WC predicts that AuSrBaP (F-43m) has a me* of 0.14 mₑ.
HSE06 predicts that YAgSe2 (P-3m1) has a me* of 0.63 mₑ.
PBEsol gives TaRuAs (F-43m) (remark: doubtful) a me* of 0.25 mₑ.
HSE06 predicts that ordered Rb2S0.5Se0.5 (P4/mmm) has a me* of 0.34 mₑ.
HSE06+D3(BJ) predicts that CdCa2I6 (C2/m) has a me* of 0.34 mₑ.
LDA gives InKO2 (P63/mmc) a me* of 0.30 mₑ.
SCAN gives CsKCa2Sb2 (P4mm) a me* of 0.63 mₑ.
r²SCAN+D3(BJ) predicts that HgAt2 (P42/nmc) has a me* of 0.10 mₑ.
WC gives NbAu3S3Te (R3m) a me* of 0.25 mₑ.
LDA gives CdCu2SiSTe3 (Cm) (remark: doubtful) a me* of 0.09 mₑ.
mTASK predicts that Hg3ZnS3Se (P3m1) has a me* of 0.08 mₑ.
N12 predicts that Sn2Zn2S3Se (Cm) has a me* of 0.43 mₑ.
HSE06 gives Al5In2P3As4 (R3m) a me* of 0.33 mₑ.
rVV10 predicts that Pd2GeO6 (C2/m) has a me* of 0.92 mₑ.
PBEsol gives PbSrN2 (I-42d) a me* of 0.17 mₑ.
HLE17 predicts that PbZn3S4 (P-43m) has a me* of 0.37 mₑ.
PBEsol+SOC gives SbLaO3 (R3m) a me* of 0.80 mₑ.
mBEEF predicts that LaLiSTe (P3m1) has a me* of 1.59 mₑ.
r2SCAN predicts that GaIrTiMg (F-43m) (remark: doubtful) has a me* of 1.32 mₑ.
r²SCAN+rVV10 gives AuRbS2 (P4/mbm) a me* of 0.65 mₑ.
WC gives AlTaF6 (Fm-3m) (remark: doubtful) a me* of 3.75 mₑ.
HSE06 predicts that cesium dititanate (C2/m) (remark: doubtful) has a me* of 3.06 mₑ.
r²SCAN+rVV10 gives SrCaW2O8 (I-4) (remark: doubtful) a me* of 3.48 mₑ.
LDA predicts that OsCs2O2F4 (C2/m) has a me* of 3.28 mₑ.
HSE06 gives Ca2PtSe (P4/mmm) a me* of 0.17 mₑ.
r2SCAN gives TlZnCsH4 (I4mm) a me* of 0.62 mₑ.
LDA (VWN) predicts that Sn2MgS3 (I4/mmm) has a me* of 0.31 mₑ.
MS-PBEl predicts that MgCd2STe2 (P3m1) has a me* of 0.15 mₑ.
rVV10 predicts that Sb3GaSeS3Te2 (Cm) has a me* of 0.25 mₑ.
r²SCAN+rVV10 gives CaSn3PbS5 (Imm2) (remark: doubtful: the gap is so narrow that the bands may be inverted) a me* of 0.20 mₑ.
PBEsol predicts that Sr3BaCl4I4 (I4mm) (remark: doubtful) has a me* of 0.52 mₑ.
optB88-vdW predicts that Ga2Al2P3Sb (C2) (remark: doubtful) has a me* of 0.21 mₑ.